crystal  space group  system  theory  remark  specific surface energy [J/m2]
Sb$_{3}$SeS$_{3}$  P-1, no. 2  (10-1) face  r2SCAN+D4  perhaps lowered by a distortion  0.20